First-principles data

[HSE06] hexagonal CdWN2 (P63mc): ΔHf = -0.04 eV/atom
[r2SCAN+SOC] tetragonal Mg2ScAu (P4mm): ΔHf = -0.44 eV/atom